SnGeSeTe (space group R3m) / PBEsol (remark: without LO-TO splitting) / highest optical phonon frequency at Γ: 165 cm⁻¹
Ni3Ga (space group I4/mmm) / PBEsol (remark: without LO-TO splitting) / highest optical phonon frequency at Γ: 285 cm⁻¹
MoVTe4 (space group P-6m2), -3% uniaxial strain along [1-100] / r2SCAN / total magnetic moment per atom: 0.17 μ_B/atom
AgTlI2 (space group I4/mcm) / HSE06 / computed VBM–CBM gap: 2.24 eV
TaNbAs4 (space group P1) / PBEsol / mean atomic volume: 17.7 A^3/atom
Cu2NiSiSe4 (space group Fmm2) / SevenNet-0 (machine-learned potential) / mean atomic volume: 20.7 A^3/atom
In3Ga2AsSb4 (space group R3m) / PBEsol0+SOC / mean atomic volume: 30.1 A^3/atom
B4PAsSb2 (space group R3m) / PBEsol / bulk modulus K: 124 GPa
BaNi2Sn2O7 (space group I4/mmm) / optPBE-vdW (remark: not the ground state) / total magnetic moment per atom: 0.33 μ_B/atom
HfZrSe2Te2 (space group C2/m), -2.4% biaxial strain in the (100) plane, other dimensions held / rVV10 / min. optical phonon freq. at Γ (imag. as negative): 61.52 cm⁻¹
CsRbHCl (space group R3m), +1.6% biaxial strain in the (0001) plane / PET-OMat-S (machine-learned potential) / E_strain: 0.846 meV per atom / mean in-plane stress (negative in compression): 0.252 GPa
Hg3CdSe4 (space group R3m), on the lattice of Hg3ZnSe4 / r2SCAN / ⟨dNN⟩: 2.619 angstrom / mean Cd-site bond distance (CN = 4): 2.610 angstrom